DFT results

IrLu₅LaTe₂ [Amm2] was studied in PBEsol (remark: doubtful: the cell and its end members may not have kept one structure), where its energy of mixing from La6IrTe2 and Lu6IrTe2 in the P-62m structure equals 56.33 meV/atom.